DFT results

r²SCAN predicts that an In atom (bonded to 6 O; 2.77 Å from the defect) at interstitial H (charge -1; as a hydroxyl; nearest metals Ga at 2.3 Å, Ga at 2.4 Å, Ga at 2.5 Å, In at 2.5 Å and In at 2.8 Å) in amorphous In-Ga-Zn oxide (In:Ga:Zn = 2:3:1) (remark: not checked against measurements; a learned potential made the glass; it may ionize in a larger cell; metals trap two of the electrons, and in HSE06 such forms are almost never as stable as charge +1; without the cell's charged background, about 0.2 eV higher per unit of positive charge; with the core hole its sign may differ) has an initial-state chemical shift of the In 1s binding energy from its mean in the defect-free film of -0.12 eV and a defect-induced initial-state shift in the In 1s binding energy of the same atom of -0.06 eV.
transition-state theory on rev-vdW-DF2//r2SCAN+rVV10 gives the reaction O-[C5H13O2Si]* + Ru(EtCp)2 → O-Ru(EtCp)* + [C5H13O2Si]EtCp* (Ru(EtCp)2 = bis(ethylcyclopentadienyl)ruthenium) at a full inhibitor layer of trimethoxy(propyl)silane (bound by Si(nPr)(OMe)3 + H* → SiC5H13O2* + CH4O; 2.5 per nm²), less one molecule per cell, on amorphous HfO2 with 6.7 OH per nm² (1.19 nm² cell, gas at 10 Pa) (remark: not checked against measurements; from a constrained structure, not a true saddle; one patch of a glass that a learned potential made; the final products' energy is unknown; with estimated vibrations) a log10 of net reaction events per site per second at 150 °C, disregarding competing reactions of -58.4, a log10 of net reaction events per site per second at 250 °C, disregarding competing reactions of -47.6 and a log10 of net reaction events per site per second at 350 °C, disregarding competing reactions of -40.2.
rev-vdW-DF2 gives CH<sub>3</sub>O-covered Si-terminated NiSi<sub>2</sub>(111) (slab cell with a surface area of 1.15 nm²) (remark: the surface itself rearranges; may be far too high, as forms that rebuild the surface were set aside) an electron work function at a surface coverage of 11.3 nm⁻² of 2.89 eV and an adsorbate Bader charge, averaged over the adlayer, at 11.3 adsorbates/nm² of -0.80 e.
optB88-vdW//rev-vdW-DF2 gives the reaction Ti(CH3CH(CH2)CH3)(N(CH3)2)2Cl* + H* → Ti(N(CH3)2)2Cl* + CH3CH(CH3)CH3* on Al-terminated Al3Ti(110) (remark: the same calculation in rev-vdW-DF2 missed its lab check) an activation energy E<sub>a</sub> (reference: reactants adsorbed separately) of 0.39 eV.
HISS + transition-state theory with a kT/h prefactor gives a Si dangling bond (backed by two Si and one O) near the interface of Al2O3 on Si(001) (0.6 Å into the Si from interface 2, the lower (001) face of Si against Al2O3, total charge 0, reaction: Si-H → bare Si + H in a nearby bond) (remark: one path at one site in one model; the same calculation in HSE06 missed its lab check) a base-10 logarithm of the zero-point-corrected forward rate in s⁻¹ at 125 °C of -23.8, a base-10 logarithm of the zero-point-corrected forward rate in s⁻¹ at 400 °C of -8.6, a decadic logarithm of the ZPVE-corrected rate constant of the reverse reaction in s⁻¹ at 125 °C of 4.3 and a decadic logarithm of the ZPVE-corrected rate constant of the reverse reaction in s⁻¹ at 400 °C of 8.1.
r2SCAN+rVV10 predicts that the reaction Mo(CO)6 → Mo(CO)5* + CO at a full inhibitor layer of HCOOH (bound by HCOOH + NH2* → CHO2* + NH3; 4.3 per nm²), less one molecule per cell, on amorphous Si3N4 with 4.3 NH2 and 4.3 NH per nm² (1.16 nm² cell) (remark: one patch of a glass that a learned potential made; the slab has a lower form) has a q<sub>Bader</sub> of the reacting N atom at the transition state of -1.93 e, a q<sub>Bader</sub> of the reacting Mo atom at the transition state of 1.43 e and a q<sub>Bader</sub> of the reacting C atom at the transition state of 1.11 e.
B2GP-PLYP-D3(BJ)//ωB97X-D3(BJ) gives ion-pair production in the gas phase (e + IrOF → IrF⁺ + O⁻ + e) (remark: not checked against measurements; includes a large, rough spin-orbit shift) a thermochemical threshold at 0 K of 14.21 eV.
scalar-relativistic ωB97M-V predicts that a pair of neutral Mg and Cu atoms in vacuum (lowest-energy electronic solution found, head-on encounter, energy as E<sub>CM</sub>) (remark: not checked against measurements) has a classical turning point at 1000 eV of 0.4401 Å and a classical turning point at 3000 eV of 0.2909 Å.
ωB97M-V//ωB97X-D3(BJ) predicts that the gas-phase dissociation HfCl(OEt)⁻ → HfCl + OEt⁻ (remark: not checked against measurements) has a dissociation energy at 0 K of 4.42 eV.
transition-state theory on r2SCAN+rVV10 predicts that (dimethylamino)trimethylsilane adsorbed on amorphous MoO3 with 4.1 OH per nm² (a model of molybdenum's native oxide) (1.46 nm² cell) (remark: not checked against measurements; a lower, reacted state exists; an electron probably moves on adsorption; one patch of a glass that a learned potential made; the adsorbed molecule is an ion) has an Arrhenius E<sub>des</sub> for intact molecular desorption at 250 °C of 0.81 eV, a log10 of the pre-exponential factor for molecular desorption in s⁻¹ at 250 °C of 17.6, a log10 of the molecular desorption rate constant in s⁻¹ at 150 °C of 8.0, a log10 of the molecular desorption rate constant in s⁻¹ at 250 °C of 9.8, a log10 of the molecular desorption rate constant in s⁻¹ at 350 °C of 11.1 and a log10 of the molecular desorption rate constant in s⁻¹ at 450 °C of 11.9.
PW6B95-D3(BJ)//ωB97X-D3(BJ) predicts that the prereaction complex for the insertion TaBr<sub>5</sub>(g) + SiH<sub>2</sub>(g) → Ta(SiH<sub>2</sub>Br)Br<sub>4</sub>(g) (calculated as a singlet) (remark: not checked against measurements) has an enthalpy relative to the separated reactants at 298 K of -132.7 kJ mol⁻¹.
harmonic transition-state theory on rev-vdW-DF2 gives CHCC* → CCC* + H* on Al/Co-terminated CoAl(110) (remark: this method missed its lab check on barriers; the program warned about an electronic state) a 200 °C forward rate constant, log10(k/s⁻¹) of 7.2, a 300 °C forward rate constant, log10(k/s⁻¹) of 8.2, a 400 °C forward rate constant, log10(k/s⁻¹) of 9.0 and a base-10 logarithm of the per-site reverse rate constant in s⁻¹ at 300 °C and unit coverages of 5.8.
DD-RSH-CAM predicts that a Co atom occupying a Mg lattice site in Al<sub>2</sub>MgO<sub>4</sub> spinel has a minimum Co–O interatomic distance in charge state +3 of 1.78 Å, a Δr(Co) from the lattice site, q = +3 of 0.00 Å, a minimum Co–O interatomic distance in charge state +1 of 1.86 Å, a Δr(Co) from the lattice site, q = +1 of 0.00 Å, a minimum Co–O interatomic distance in charge state 0 of 1.97 Å and a Δr(Co) from the lattice site, q = 0 of 0.00 Å.
LAK predicts that D022 Al<sub>3</sub>V [I4/mmm, tetragonal] (D0_22 structure) (remark: not checked against measurements) has a Fermi surface area (both spin channels included) of 3.25 Å⁻², a ⟨v<sub>F</sub>⟩ of 2.69 ×10⁵ m/s and a DOS at E<sub>F</sub> of 0.189 states/(eV atom).
HSE06-D3//r2SCAN+rVV10 predicts that MeNH2 adsorbed on bare α-Al2O3(0001) (molecularly adsorbed at 0.73 per nm²) has an E<sub>ad</sub> (negative values indicate attraction to the surface) of -2.08 eV.
LAK on r2SCAN geometries gives an H atom (neighbours Ga at 1.57 Å (which has 4 O); nearest O at 2.47 and 2.63 Å) at an O vacancy holding one H (charge 0; as H on metal; the missing O was bonded to 2 Ga; nearest metals Ga at 1.8 Å, Ga at 2.5 Å, Zn at 2.7 Å, Ga at 2.8 Å and Zn at 3.0 Å) in amorphous In-Ga-Zn oxide (In:Ga:Zn = 1:4:1) (remark: not checked against measurements; a learned potential made the glass; this form is never the stable one in HSE06) an isotropic ¹H HFCC of 7.2 MHz, a weakest principal hyperfine coupling to the hydrogen-1 nucleus of 5.5 MHz, a principal ¹H hyperfine coupling constant of intermediate magnitude of 5.7 MHz and a ¹H A-tensor principal value (largest by absolute value) of 10.2 MHz.
RPBE//rev-vdW-DF2 predicts that the reaction SiH3Cl* → SiH2Cl* + H* on Si-terminated HfSi(210) (axes b < c < a) (remark: not checked against measurements) has a surface reaction energy ΔE, each adsorbate in its own cell of 0.05 eV.
a collision-limit estimate on ωB97M(2)//PBE0-D3(BJ) with Lindemann falloff predicts that the gas-phase reaction Al(Me-amd)(C2H5)2 → Al(C2H5)2 + Me-amd (Me-amd: N,N'-dimethylacetamidinate) (remark: not checked against measurements) has a log10 of the upper-bound rate coefficient in s⁻¹ (300 °C, 100 Pa N<sub>2</sub> buffer gas) of -25.9.
r2SCAN with semicore states predicts that an O atom (bonded to 2 Ga and 2 Zn at 1.84 to 2.16 Å) in amorphous InGaZnO_x (In/Ga/Zn molar ratio 1/3/2) (pristine structure from quench run 4) (remark: such values missed their lab check; a learned potential made the glass; the sign means little, as η is near 1) has a ¹⁷O NMR quadrupolar coupling parameter C_Q of -2.89 MHz.
a mean-field microkinetic model on rev-vdW-DF2 (worse than guessing on published processes) predicts that thermal ALD of Ru on Ru(0001) using (ethylbenzene)(1,3-cyclohexadiene)Ru(0) followed by HCOOH (doses: 10 Pa for 2 s then 100 Pa for 10 s, with 5 s purges, PhEt: ethylbenzene, chd: 1,3-cyclohexadiene) (remark: this model missed its lab check; the model has no sink for the precursor's carbon, so any that stays limits growth; no growth of Ru, with solid C favoured; that may be false, as this functional puts deposition too far uphill; not yet steady) has a net Ru GPC at 100 °C of 0.035 atoms/nm².
PBE0-D3(BJ) gives gaseous RhCp(C2H4)(CO) a dipole moment of 2.03 D, an energy of the highest-lying occupied molecular orbital of -5.89 eV, a computed HOMO–LUMO gap of 5.17 eV, a ZPE of 387.1 kJ mol⁻¹, a S⦵(298 K) of 413 J/(mol K) and a wavenumber of the strongest IR-active mode in the harmonic approximation of 2088 cm^-1.
transition-state theory on rev-vdW-DF2//r2SCAN+rVV10 gives the reaction Al (second layer) + Si (top layer) → Al (top layer) + Si (second layer) (direct exchange between the top two layers; the two bonded atoms swap places directly, with no adatom or vacancy to help) on clean strained-Si (001) surface (2×1, +3.0% in-plane strain) (in-plane supercell area 2.51 nm²) (remark: not checked against measurements; a bare dimer is flat rather than buckled in some state; its electronic state is in doubt; on this stretched face a flat dimer may be lower) a decadic logarithm of the kinetic constant in 1/s for an intermediate crossing the barrier at 400 °C of 2.1, a decadic logarithm of the kinetic constant in 1/s for an intermediate crossing the barrier at 600 °C of 4.7, a decadic logarithm of the kinetic constant in 1/s for an intermediate crossing the barrier at 800 °C of 6.4 and a decadic logarithm of the kinetic constant in 1/s for an intermediate crossing the barrier at 1000 °C of 7.5.
r²SCAN gives a Ga atom (neighbours O at 1.82, 1.85, 1.90 and 1.92 Å; nearest metal Zn at 2.82 Å; 4.59 Å from the defect) at an O vacancy holding one H (charge 0; as H on metal; the missing O was bonded to 4 Zn; nearest metals Zn at 1.9 Å, Zn at 1.9 Å, Zn at 1.9 Å, Zn at 2.7 Å and Zn at 2.9 Å) in gallium zinc oxide (amorphous, 1 Ga per 5 Zn) (remark: a learned potential made the glass; it may ionize in a larger cell; this form is never the stable one in HSE06) a s-projected atomic spin population (PAW sphere) of 0.003 electrons, an atomic p spin population (PAW sphere) of 0.002 electrons and a d-projected spin population within the atomic PAW sphere of 0.001 electrons.
LAK on r2SCAN geometries predicts that a Zn atom (bonded to 4 O at 1.93 to 2.08 Å) in amorphous InGaZnO_x (In/Ga/Zn molar ratio 5/1/3) (pristine structure from quench run 3) (remark: such values missed their lab check; a learned potential made the glass) has a ⁶⁷Zn NMR quadrupolar coupling parameter C_Q of 23.7 MHz.
HSE06 on r2SCAN geometries gives an O atom (bonded to 3 In and 1 Zn; 3.64 Å from the defect) at an O vacancy holding one H (charge -1; as H on metal; the missing O was bonded to 2 Ga and 1 Zn; nearest metals Zn at 1.5 Å, Ga at 1.7 Å, Ga at 2.1 Å, In at 3.3 Å and In at 3.8 Å) in reduced-density amorphous InGaZnO<sub>4</sub> (ρ = 5.24 g cm⁻³) (remark: such values missed their lab check; a learned potential made the glass; metals trap two of the electrons, and in HSE06 such forms are almost never as stable as charge +1) a ¹⁷O NMR quadrupolar coupling parameter C_Q of 3.72 MHz.
harmonic transition-state theory on RPBE//rev-vdW-DF2 gives the reaction HI* → H* + I* on Ni/Si-terminated NiSi(010) (axes b < a < c) (remark: no saddle was found on the path) a 200 °C forward rate constant, log10(k/s⁻¹) of 13.0, a 300 °C forward rate constant, log10(k/s⁻¹) of 13.1, a 400 °C forward rate constant, log10(k/s⁻¹) of 13.1, a base-10 logarithm of the per-site reverse rate constant in s⁻¹ at 300 °C and unit coverages of 0.9 and a log₁₀ of the surface reaction probability per collision from the gas phase at 300 °C of -2.7.
RPBE on rescaled r2SCAN geometries predicts that a free-standing 1.07 nm thick (111) film of NiAl [Pm-3m] (13 atomic layers, both faces Al-terminated, with 7.1 Cl atoms/nm² adsorbed in an ordered layer on the top face) (remark: this method missed its lab check on elements' work functions) has a work function Φ averaged over both faces of 5.29 eV.
scalar-relativistic r2SCAN gives an isolated pair of neutral Cu and Se atoms (lowest electronic state found, the interaction energy over the bare nuclei's repulsion) (remark: not checked against measurements) a screening function at an interatomic distance of 2 Å of -0.000395.
r²SCAN predicts that the jump of one solute Cr atom into a neighboring Ag vacancy in Ag [Fm-3m, cubic] (jump vector (0, 0.5, 0.5) in fractional coordinates, jump length 2.9 Å) (remark: not checked against measurements) has an activation barrier for the jump of 0.60 eV.
HSE06 gives LaNi<sub>2</sub>Sn<sub>2</sub> [P4/nmm, tetragonal] (geometry optimized at the r²SCAN level) a ⟨v<sub>F</sub>⟩ of 6.68 ×10⁵ m/s.
r2SCAN + a Boltzmann size-effect model predicts that AlZr<sub>2</sub> [I4/mcm, tetragonal] (single-crystalline, specularity parameter p = 0, average over crystal orientations) (remark: not checked against measurements; its bulk resistivity comes from a calculation that missed its lab check) has a ρ(295 K) of a square wire, w = h = 5 nm of 71.8 micro-ohm cm, a ρ(295 K) of a square wire, w = h = 10 nm of 58.0 micro-ohm cm, a ρ(295 K) of a square wire, w = h = 20 nm of 51.4 micro-ohm cm and a ρ(295 K) of a square wire, w = h = 50 nm of 47.7 micro-ohm cm.
optB88-vdW//rev-vdW-DF2 gives the reaction cyclo[C(CHCH3)CHCHCHCHCH]* → cyclo[C(CHCH2)CHCHCHCHCH]* + H* on Mo(111) (remark: not checked against measurements) a surface reaction energy ΔE, each adsorbate in its own cell of -0.23 eV.